First-principles data

Q: What does vdW-DF-cx give for Sb on the Ta site (SbTa) (13-fold site) in Ta2Se (space group P4/nmm, #129) (25% Sb-doped) (remark: doubtful: the average over energy may be far from the value at the Fermi level itself, and can even change the other way)?
A: The density of states within about 0.4 eV of the Fermi energy is 0.543 states/eV per atom.

Task: estimate the MACE-MPA-0 (machine-learned potential) result for MnCo2Ni12 (space group C2/m, #12).
Answer: polycrystalline shear wave velocity 3.284 km s⁻¹ and θD from elastic constants 490.1 K

Task: estimate the r2SCAN+D4 result for P on the Se site (PSe) in MgAl2Se4 (space group P-42m, #111) (1 of 16 replaced).
Answer: total spin moment per cell 1 μ_B and largest on-site spin moment 0.464 μ_B

Task: estimate the r2SCAN+SOC result for a Sr6RhSb2(10-10) slab (space group P-62m, #189) (slab thickness = 15.0 Å) (remark: doubtful).
Answer: density of states within about 0.2 eV of the Fermi energy 0.494 states/eV per atom

Task: estimate the r2SCAN0 result for a neutral Li vacancy (VLi) (next to 4 Li and 4 Mg) in Li2MgSi (space group F-43m, #216) (64-atom simulation cell) (remark: doubtful).
Answer: total spin moment per cell 3 μ_B

Task: estimate the DFT-PBEsol result for a (10-10)-oriented surface of ruthenium monoboride (RuB) (space group P6_3/mmc, #194) (slab thickness = 12.3 Å).
Answer: surface formation energy 2.41 J/m²

Task: estimate the DFT (r2SCAN) result for a Ti4Ru5Sn(101) slab (space group P4/mmm, #123) (slab thickness = 9.0 Å).
Answer: average nearest-neighbour interatomic distance 2.510 Å, slab thickness between the outermost nuclei 8.161 Å and closest atom–atom distance 2.395 Å

Q: What does SevenNet-l3i5 (machine-learned potential) give for the (010) surface of SrCO3 (space group P21/m) (5.1 Å film)?
A: The surface formation energy is 0.63 J/m².

Q: What does r2SCAN+D3(BJ)-ATM give for a SrLaCuTe3(010) slab (space group P2_1/m, #11) (slab thickness = 4.4 Å)?
A: The surface formation energy is 0.53 J/m².

Task: estimate the DFT (r2SCAN) result for a neutral P antisite on the In site (PIn) in InAl4PAs4 (space group Imm2, #44) (50-atom simulation cell).
Answer: mean outward NN displacement Δr around the defect -0.084 Å and maximum atomic displacement in the host lattice 0.102 Å

Task: estimate the MACE-MPA-0+D3(BJ) (machine-learned potential) result for InSbO3 (space group R-3, #148).
Answer: minimum optical phonon frequency ω_min at the Γ point (imaginary modes negative) 86.86 cm^-1

Task: estimate the hybrid DFT (HSE06) result for S on the P site (SP) in B2PAs (space group Cm, #8) (+1.2% (10-10) biaxial strain ({211} of the parent cubic lattice), 1 out of 9 replaced).
Answer: theoretical largest spacing between adjacent energy levels near the Fermi level 1.419 eV and theoretical highest occupied to lowest unoccupied eigenvalue gap 0.000 eV